Simulation summary

Ti6MoFe (I4/mmm), Nb substituting for Mo, 1 in 4 by DFT-r2SCAN → energy of substitution 0.82 eV
Ga3AlN3P (R3m, no. 160), substitutional carbon impurity at the nitrogen site (C(N)), on 1 of 12 sublattice sites by PBEsol+D3(BJ) (remark: doubtful: it includes the strain energy of another functional's geometry) → energy of substitution 3.57 eV
Sn3PtS6Se2 (P3m1), Sb substituting for Se (next to 3 Pt), 1 in 6 by r2SCAN+D3(BJ) → energy of substitution 1.02 eV
LaCuIn (P31m, no. 157), substitutional zinc impurity at the indium site (Zn(In)), on 1 of 9 sublattice sites by BEEF-vdW → energy of substitution 0.37 eV
Zr5AlSn3 (P63/mcm, no. 193), substitutional lead impurity at the aluminum site (Pb(Al)), on 1 of 4 sublattice sites by MACE-MPA-0 (machine-learned potential) → energy of substitution 1.26 eV
Ti6VRh5 (C2/m, no. 12), substitutional copper impurity at the rhodium site (Cu(Rh)) (next to 4 Rh, 8 Ti and 2 V), on 1 of 15 sublattice sites by PET-OMat-S (machine-learned potential) → energy of substitution 1.53 eV
ZrTiTe4 (P2/m, no. 10), substitutional bismuth impurity at the zirconium site (Bi(Zr)), on 1 of 4 sublattice sites by DFT (LDA) (remark: doubtful: it includes the strain energy of another functional's geometry) → energy of substitution 2.98 eV
Cd2SSe (Pmm2), Te substituting for S (site 2 of 2), 1 in 6 by DFT-r2SCAN → energy of substitution 0.62 eV
double perovskite MgLa2GeO6, substitutional indium impurity at the magnesium site (In(Mg)), on 1 of 4 sublattice sites by SevenNet-0 (machine-learned potential) → energy of substitution 4.49 eV
La2AsBi (R-3m), Sn substituting for Bi, 1 in 7 by mBEEF (remark: doubtful: it includes the strain energy of another functional's geometry) → energy of substitution 1.29 eV
Hf2SSe3, substitutional tellurium impurity at the selenium site (Te(Se)) (site 1 of 3) in a sheet, on 1 of 18 sublattice sites by DFT-PBEsol → energy of substitution 0.83 eV
YBiO3 (R3c, no. 161), substitutional silicon impurity at the bismuth site (Si(Bi)), on 1 of 6 sublattice sites by DFT-PBEsol → energy of substitution -0.07 eV